A surface O atom (bonded to H and Hf, and to Zr of the adsorbate; accepting an H bond from O; 1.7 Å below the adsorbate-free surface's top heavy atom) beside the adsorbed product of the step O-H* + ZrCp(NMe2)3 → O-Zr(C5H5)(NMe2)2* + HNMe2 on amorphous HfO2 with 6.7 OH per nm² (coverage 0.84 per nm²) was studied in HSE06 ΔSCF on r2SCAN+rVV10 geometries (remark: its lab check passed, but had no case like this; one small patch, and a learned potential made the glass; the product may have lower forms), where its O 1s core ionization energy (relative to the vacuum level of the surface with no adsorbate, calibrated using one experimental peak) equals 535.86 eV and its binding energy offset of the oxygen 1s photoemission peak from the substrate's own peak equals 1.51 eV.